Computed values

Calculations on LaNiN3 (C2/m) with HSE06 yield a theoretical E$_g$^dir of 1.50 eV. Calculations on La2BN3 (P21/c) with HSE06 yield a theoretical E$_g$^dir of 2.18 eV and a theoretical E$_g$^SOC of 2.17 eV. With HSE06, we obtain for NaAg$_2$CuHf$_2$O$_6$ (#12) a theoretical E$_g$^dir of 2.57 eV and a theoretical E$_g$^SOC of 2.57 eV. With HSE06, we obtain for Se7S2 (C2) a theoretical E$_g$^dir of 2.02 eV and a theoretical E$_g$^SOC of 1.81 eV. Calculations on Sr$_2$Mg$_7$As$_6$ (#162) with HSE06 yield a theoretical E$_g$^dir of 1.42 eV. With r2SCAN+rVV10, we obtain for ordered CdTe$_{0.5}$Se$_{0.5}$ (#122) a theoretical E$_g$^dir of 1.01 eV. Calculations on BaRu(SO$_4$)$_2$ (#12) with HSE06 yield a theoretical E$_g$^dir of 3.55 eV, a theoretical E$_g$^SOC of 3.54 eV, a ρ of 4.20 g cm⁻³ and a decomposition energy (negative if stable) of 46 meV/atom. Calculations on K3V(O2)4 (I-42m) with HSE06 yield a theoretical E$_g$^dir of 3.24 eV. With HSE06, we obtain for GdSiPN$_4$ (#82) a theoretical E$_g$^dir of 5.02 eV. Calculations on SnGe$_5$ (#2) with HSE06 yield a theoretical E$_g$^dir of 0.46 eV and a theoretical E$_g$^SOC of 0.34 eV. Calculations on magnesium orthogermanate (#91) with r2SCANh yield a theoretical E$_g$^dir of 5.61 eV, a theoretical E$_g$^SOC of 5.60 eV, a ρ of 4.31 g cm⁻³ and a decomposition energy (negative if stable) of 30 meV/atom. In the lab, Mg2GeO4 (orthorhombic, Pnma) shows a density of 4.02 g/cm³. In the lab, Mg2GeO4 (spinel, Fd-3m) shows an optical gap of 5.1 eV (film, spectroscopic ellipsometry). Calculations on CaSb2O4 (P42/mbc) with HSE06 yield a theoretical E$_g$^dir of 3.61 eV. Calculations on Pb$_2$InTe$_2$I (#63) with HSE06 yield a theoretical E$_g$^dir of 0.57 eV. Calculations on Sn3GeW4O16 (R3) with r2SCANh yield a theoretical E$_g$^dir of 4.62 eV, a ρ of 5.93 g cm⁻³ and a decomposition energy (negative if stable) of 52 meV/atom. Calculations on In$_3$Se$_3$S (#164) with HSE06 yield a theoretical E$_g$^dir of 1.17 eV and a theoretical E$_g$^SOC of 0.59 eV. With r2SCAN+rVV10, we obtain for ordered W$_{1.5}$Mo$_{0.5}$S$_7$ (#156) a theoretical E$_g$^dir of 1.40 eV. Calculations on zirconium tungstate (#5) with HSE06 yield a theoretical E$_g$^dir of 3.96 eV. As measured, ZrW2O8 (P213) has a band gap of 4.0 eV (powder). With HSE06, we obtain for Co3IrSb4S4 (R3) a theoretical E$_g$^dir of 1.73 eV. Calculations on La$_2$AlBN$_4$ (#82) with HSE06 yield a theoretical E$_g$^dir of 2.67 eV, a theoretical E$_g$^SOC of 2.42 eV, a ρ of 6.26 g cm⁻³ and a decomposition energy (negative if stable) of 456 meV/atom. With HSE06, we obtain for SrLuMgGa$_2$S$_6$F (#149) a theoretical E$_g$^dir of 3.91 eV. With r2SCAN, we obtain for SrCa$_8$N$_6$ (#12) a theoretical E$_g$^dir of 2.02 eV. With HSE06, we obtain for Ba$_2$MgSe$_3$ (#62) a theoretical E$_g$^dir of 2.85 eV and a theoretical E$_g$^SOC of 2.73 eV. With HSE06, we obtain for PbSn$_2$O$_6$ (#136) a theoretical E$_g$^dir of 1.69 eV and a theoretical E$_g$^SOC of 1.71 eV. With HSE06, we obtain for ordered Ge$_{0.5}$Si$_{0.5}$Se$_2$ (#82) a theoretical E$_g$^dir of 2.84 eV. With r2SCAN+U, we obtain for Cu$_5$AuGe$_5$BO$_{18}$ (#1) a theoretical E$_g$^dir of 1.88 eV. Calculations on HgWO4 (Pbcn) with HSE06 yield a theoretical E$_g$^dir of 3.62 eV. With r2SCANh, we obtain for Bi2PdO4 (P4/ncc) a theoretical E$_g$^dir of 1.66 eV, a ρ of 8.81 g cm⁻³ and a decomposition energy (negative if stable) of -20 meV/atom. Experiment gives it a density of 8.9 g/cm³ (tetragonal, Bi2CuO4 type, X-ray density, X-ray diffraction). With HSE06, we obtain for Pr$_2$Ti$_3$O$_8$Cl$_2$ (#60) (remark: 4f levels left out) a theoretical E$_g$^dir of 4.71 eV. Calculations on CsKIn$_2$F$_6$ (#7) with HSE06 yield a theoretical E$_g$^dir of 4.83 eV and a theoretical E$_g$^SOC of 4.72 eV. Calculations on double perovskite Sr$_2$AlSbO$_6$ with HSE06 yield a theoretical E$_g$^dir of 4.23 eV and a theoretical E$_g$^SOC of 4.23 eV. Calculations on Li2NdCuOSeS (P4/nmm) with HSE06 (remark: 4f levels left out) yield a theoretical E$_g$^dir of 3.07 eV. With HSE06, we obtain for Li$_3$Zn$_4$AsS$_8$ (#81) a theoretical E$_g$^dir of 2.08 eV.